compound	symmetry	system	functional	remark	result
ligand exchange reaction [Pt(NH₂OH)(H₂O)₃]²⁺ + NH₂OH → [Pt(NH₂OH)₂(H₂O)₂]²⁺ + H₂O in water	-	ligand, in any protonation state: hydroxylamine	r2SCAN-D4/SMD//B3LYP-D4 with no outer waters	the same calculation in ωB97M-V/SMD missed its lab check; the method's mean absolute error on like measurements is 10.1 log units	log10 of the binding constant at 25 °C 13.4
InAl₃As₄	P4̄3m	Rh_Al center, ordered alloy	HSE06	-	zero phonon line (electron capture at charge +1) 1.66 eV; relaxation energy (electron capture at charge +1) 0.14 eV; mean phonon energy (electron capture at charge +1) 28 meV; lower bound on the Huang Rhys factor (electron capture at charge +1) 4.9; classical barrier to nonradiative capture (electron capture at charge +1) 4.25 eV; emission peak if radiative (electron capture at charge +1) 1.53 eV